{"formula": "Hf2NbVN4", "sg": "P3m1", "case": "nitrogen-site oxygen (next to 3 Nb and 3 V), 1 in 16", "xc": "r²SCAN", "substitution energy [eV]": -1.31}
{"formula": "In2TeMoO8", "sg": "Cmmm", "case": "(010) surface, 10.4 Å film", "xc": "r²SCAN", "conduction band minimum below the vacuum level [eV]": 5.35}
{"formula": "Y4AsSe3", "sg": "Pm-3m", "xc": "OFR2", "N(E) within ~0.4 eV of EF [states/eV per atom]": 0.438}
{"formula": "Ba4AsSe2", "sg": "Cmcm", "case": "(110) facet, 8.7 Å film", "xc": "r²SCAN", "conduction band minimum below the vacuum level [eV]": 1.92}
{"formula": "AgCu2I4", "sg": "I-4", "case": "neutral silver-on-copper antisite defect (site 2 of 2), 35-atom cell", "xc": "BLYP", "N(E) within ~0.4 eV of EF [states/eV per atom]": 0.750}
{"formula": "Cs2PbBr4", "sg": "C2/m", "case": "(100) surface, 12.5 Å film", "xc": "HISS+SOC", "calculated minimum direct energy gap [eV]": 3.852}
{"formula": "indium(I) sulfide", "sg": "P31m", "xc": "SevenNet-0 (machine-learned potential)", "formation energy [eV/atom]": -0.31}
{"formula": "La2Sc2In2O", "sg": "I4/mmm", "case": "Pb substituting for In, 1 in 10", "xc": "GGA-PBEsol", "N(E) within ~0.4 eV of EF [states/eV per atom]": 0.712}
{"formula": "Ba2MgAg3Sn4", "sg": "C222", "case": "tin-site arsenic (site 1 of 3), 1 in 12", "xc": "HSE", "N(E) within ~0.4 eV of EF [states/eV per atom]": 0.357}
{"formula": "SrPdTe", "sg": "I4_1md", "case": "(110) facet, 9.4 Å film", "xc": "r²SCAN", "ionization potential (IP) [eV]": 3.75}
{"formula": "Cd2HgSSe2", "sg": "I-4m2", "xc": "GGA-PBEsol", "lowest Γ-point phonon frequency excluding acoustic modes (imaginary reported as negative) [cm^-1]": 25.54}
{"formula": "YTaN2", "sg": "Pnma", "xc": "HSE12s+SOC", "calculated energy band gap [eV]": 0.00}